formula & symmetry & method & remark & highest phonon wavenumber at q = 0 (without LO–TO splitting) [cm^-1] \\
\hline
lithium scandium gallium selenide (Li2ScGaSe4) & No. 82 & r2SCAN+D3(BJ)-ATM & without LO-TO splitting & 342 \\